TiUNaO5 (space group C2/c); r2SCAN+U; electron DOS mass m_de: 7.0 m_0; conduction-band effective DOS at 300 K: 4.7e+20 per cm³; energy offset of the next same-spin conduction band: 0.01 eV; valence band DOS mass: 42 m_0; effective density of states for holes at T = 300 K: 6.9e+21 per cm³; VB1–VB2 splitting in the spin channel of the VBM: 1.31 eV
NbMnF6 (space group P-1); r2SCAN+U; electron DOS mass m_de: 23 m_0; conduction-band effective DOS at 300 K: 2.8e+21 per cm³; energy offset of the next same-spin conduction band: 0.01 eV; effective mass of holes: 26 m_0; valence band DOS mass: 14 m_0; effective density of states for holes at T = 300 K: 1.3e+21 per cm³
Ga4Y2Ba6O15 (space group P2/c); r2SCAN meta-GGA; electron DOS mass m_de: 0.49 m_0; conduction-band effective DOS at 300 K: 8.7e+18 per cm³; CB1–CB2 separation: 0.16 eV; effective mass of holes: 13 m_0; valence band DOS mass: 11 m_0; effective density of states for holes at T = 300 K: 9e+20 per cm³
RuZnLaSrO6 (space group Pc); r2SCAN meta-GGA; electron DOS mass m_de: 12 m_0; conduction-band effective DOS at 300 K: 1.1e+21 per cm³; energy offset of the next same-spin conduction band: 0.00 eV; effective mass of holes: 12 m_0; valence band DOS mass: 15 m_0; effective density of states for holes at T = 300 K: 1.4e+21 per cm³
C10H9ClN2O6 (space group P-1); r2SCAN+rVV10; electron DOS mass m_de: 14 m_0; conduction-band effective DOS at 300 K: 1.3e+21 per cm³; CB1–CB2 separation: 0.00 eV; effective mass of holes: 5.3 m_0; valence band DOS mass: 7.1 m_0; effective density of states for holes at T = 300 K: 4.7e+20 per cm³
Mn4Y2Ba2O11 (space group Cmmm); r2SCAN+U; electron DOS mass m_de: 4.3 m_0; conduction-band effective DOS at 300 K: 2.3e+20 per cm³; energy offset of the next same-spin conduction band: 0.02 eV; effective mass of holes: 0.81 m_0; valence band DOS mass: 4.2 m_0; effective density of states for holes at T = 300 K: 2.2e+20 per cm³
AlYCO (space group P63mc); r2SCAN meta-GGA; electron DOS mass m_de: 1.5 m_0; conduction-band effective DOS at 300 K: 4.6e+19 per cm³; CB1–CB2 separation: 0.17 eV; effective mass of holes: 0.97 m_0; valence band DOS mass: 1.9 m_0; effective density of states for holes at T = 300 K: 6.4e+19 per cm³
FeSb4 (space group C2221); r2SCAN meta-GGA; electron DOS mass m_de: 3.0 m_0; conduction-band effective DOS at 300 K: 1.3e+20 per cm³; CB1–CB2 separation: 0.00 eV; effective mass of holes: 2.1 m_0; valence band DOS mass: 4.9 m_0; effective density of states for holes at T = 300 K: 2.8e+20 per cm³